Calculated properties

r²SCAN run on Mo₃Pb in Pm-3n (remark: without LO-TO splitting) finished: top optical phonon = 213 cm⁻¹
r²SCAN run on HfNbAl₄ in F-43m finished: density of states within about 0.2 eV of the Fermi level = 0.378 states/eV per atom, Drude plasma energy (mean over directions) = 4.074 eV, resistivity times mean free path, ρλ (mean over directions) = 17.09 10⁻¹⁶ Ω m²
revM06 run on Cs₃TaTe₂Po₂ in Fmm2 finished: calculated smallest direct gap = 3.506 eV
vdW-DF2 run on MgSn₂ in R-3m finished: lowest optical phonon at the zone centre (negative if imaginary) = 100.3 cm⁻¹